Within PBEsol+DMFT, NiZn2O4 in Imma, No. 74 is found to have a largest persistent d-electron local moment in the paramagnet of 0.289 Bohr magnetons and a max. instantaneous d moment of 1.228 Bohr magnetons. A Cl_{Br} center (5-fold site) in Na2FeBr4 in Cmmm, No. 65 (12.5% Cl) was studied in DFT-PBEsol, where its D(E) averaged from about 0.4 eV below to about 0.4 eV above E_F equals 0.466 states/eV per atom, its spin polarization near E_F equals -99.98 %, its net spin magnetic moment per cell equals 8 Bohr magnetons and its largest single-site spin moment (m_max) equals 3.512 Bohr magnetons. Zr4Ta2Si3C2 in C2, No. 5 was studied in HSE03+SOC, where its volume per atom equals 17 Å³ per atom. A sheet of HfSeTe was studied in DFT-r2SCAN, where its electron affinity equals 4.8 eV.